Simulation summary

We ran GGA-PBEsol on the band of the antisymmetric C-H stretch of CH3 bonded to Si (6 modes per cell) at the reacting site after the step O-H* + SiMe3(NMe2) → O-SiMe3* + HNMe2 on amorphous HfO<sub>2</sub> slab bearing 6.7 OH per square nanometer of surface (1.2 nm² per periodic cell) (remark: such values missed their lab check in r2SCAN+rVV10; one small patch, and a learned potential made the glass; the product may have lower forms) and found that its mean harmonic wavenumber weighted by IR intensity is 3024 1/cm. We ran transition-state theory on ωB97M-V//r2SCAN+rVV10 on the reaction H2(g) + CH3* → H* + CH4(g) (exchange with a surface group; the molecule's H atom bonds to the surface group's C atom, and the rest of the molecule stays on the surface) at a surface Ga atom on otherwise clean GaAs(111)A-2×2 (a neighbouring As bears H, 1.66 nm² cell) (remark: not checked against measurements) and found that its decadic logarithm of the rate per available site in 1/s, from the gas phase over the barrier, at 1 Torr and 400 °C is -9.2, its decadic logarithm of the rate per available site in 1/s, from the gas phase over the barrier, at 1 Torr and 550 °C is -7.0 and its decadic logarithm of the rate per available site in 1/s, from the gas phase over the barrier, at 1 Torr and 700 °C is -5.4. We ran ωB97M-V//ωB97X-D3(BJ) on the protolytic ligand substitution of MoI<sub>4</sub>(g) with (CH<sub>3</sub>)<sub>3</sub>CNH<sub>2</sub>(g) that produces Mo((CH<sub>3</sub>)<sub>3</sub>CNH)I3(g) and releases HI(g) (remark: this method missed its lab check on transition metals' reaction enthalpies) and found that its ΔH<sub>r</sub>(T = 298 K) is 9.0 kJ mol⁻¹, its reaction Gibbs energy Δ<sub>r</sub>G at 100 °C and 1 bar is 13.1 kJ mol⁻¹, its reaction Gibbs energy Δ<sub>r</sub>G at 200 °C and 1 bar is 14.4 kJ mol⁻¹, its reaction Gibbs energy Δ<sub>r</sub>G at 300 °C and 1 bar is 15.6 kJ mol⁻¹ and its reaction Gibbs energy Δ<sub>r</sub>G at 400 °C and 1 bar is 16.7 kJ mol⁻¹. We ran PBE0-D3(BJ)/SMD//B3LYP-D4 on the aqueous cleavage of the Si-Ge bond of SiF3-Ge(SiH3)3 (a cluster model of SiGe) by HF (3 further explicit waters, etchant at 1 mol/L, associative path) (remark: this method missed its lab check; in ωB97M-V/SMD it lies below a neighboring minimum, so is no barrier from that side) and found that its G<sub>rel</sub> of the Si–F bond-forming, H-transfer transition state TS1 (25 °C, zero at separated reactants) is 29.7 kJ mol⁻¹ and its third transition-state free energy at 25 °C for silicon–oxygen bond formation with hydrogen transfer, referenced to infinitely separated reactants is 57.4 kJ mol⁻¹. We ran rev-vdW-DF2 on the conversion of adsorbed CH<sub>3</sub>OH and adsorbed iodine into adsorbed CH<sub>3</sub>O and adsorbed HI on Mo(111) and found that its O–H distance in the transition state, breaking bond is 2.21 angstrom, its H-I bond length in the transition state (forming bond) is 1.71 angstrom, its imaginary frequency of the transition state (magnitude, rigid slab) is 113 1/cm, its net charge on the adsorbate at the saddle point (Bader partitioning) is -0.59 e and its ZPE correction to the forward barrier is -0.17 eV. We ran HSE06 on r2SCAN geometries on a Zn atom (bonded to 4 O; 3.35 Å from the defect) at interstitial H (charge -1; as H on metal; nearest metals Zn at 1.6 Å, Ga at 1.7 Å, Ga at 3.1 Å, Zn at 3.2 Å and Zn at 3.4 Å) in amorphous Ga-Zn-O with Ga:Zn = 1:5 (remark: such values missed their lab check; a learned potential made the glass; usually not the lowest form at this charge) and found that its ⁶⁷Zn quadrupole coupling constant (C_Q) is -23.0 MHz. When the aqueous-phase hydrolysis of the Si-O linkage by water in the SiF<sub>3</sub>-OSi(OH)F<sub>2</sub> cluster representing SiO<sub>2</sub> (in neat water with 3 additional explicit waters, associative route) is calculated with LC-ωPBE-D3(BJ)/SMD//B3LYP-D4 (remark: this method missed its lab check), the free energy of the product complex with respect to the isolated reactants at 25 °C is 0.1 kJ mol⁻¹. We ran HSE06 on r2SCAN+rVV10 geometries on HfO<sub>2</sub> (Pbcn, SG 60) with beryllium at 3.12% of cation sites, charge neutrality being kept by oxygen vacancies at 1.56% of oxygen sites (on a (111) polar-phase template at +2% epitaxial strain, in its own energetically favored orientation, one Hf<sub>31</sub>BeO<sub>63</sub> quasirandom configuration) (remark: not checked against measurements) and found that its ΔE vs. polar Pca21 film is 7.4 meV per formula unit. When the aqueous cleavage of the Si-O bond of Si(OSiH3)F2-OSiH3 (a cluster model of SiO2) by NH2OH (by its O) (3 further explicit waters, etchant at 1 mol/L, associative path) is calculated with ωB97M-V/C-PCM//B3LYP-D4 (remark: this method missed its lab check), the largest free energy barrier at 25 °C measured from the reactants or any preceding minimum is 63.0 kJ mol⁻¹. We ran HSE06-D3(BJ)//r2SCAN+rVV10 on a neutral C atom on As's site in InAs(110) clean surface (in-plane supercell area 1.57 nm²) (remark: r2SCAN+rVV10 missed its lab check; its electronic state is in doubt) and found that its ΔE<sub>seg</sub> from layer 6 to the surface layer, negative when the atom prefers the surface layer is -0.16 eV, its energy change on moving the atom from the sixth layer to the second layer is -0.08 eV, its energy change on moving the atom from the sixth layer to the third layer is 0.11 eV and its energy of the atom in the fourth layer relative to the sixth layer is -0.03 eV. When an O atom (bonded to 1 In, 1 Ga and 1 Zn; 2.65 Å from the defect) at an O vacancy holding two H (charge 0; as two H on metals; the missing O was bonded to 1 In, 1 Ga and 1 Zn; nearest metals Zn at 2.1 Å, Ga at 2.2 Å, In at 2.6 Å, Ga at 2.8 Å and Zn at 3.1 Å) in a-In–Ga–Zn–O with cation ratio In:Ga:Zn = 1:4:1 is calculated with LAK on r2SCAN geometries (remark: such values missed their lab check; a learned potential made the glass), the C_Q(¹⁷O) is 4.34 MHz. We ran PBEsol on HSE06 geometries on substitutional vanadium on the germanium site in rutile GeO<sub>2</sub> [P4<sub>2</sub>/mnm, tetragonal] (charge 0, spin 1/2, about D2h symmetry, nucleus: Ge with 6 O at 1.87 to 1.92 Å, 2.89 Å from the atom with the most spin, mean of 2 alike) (remark: the isotropic part lacks core polarization) and found that its isotropic ⁷³Ge hyperfine constant is -46.4 MHz and its b(⁷³Ge) (hyperfine tensor with A∥ = a + 2b) is -0.52 MHz.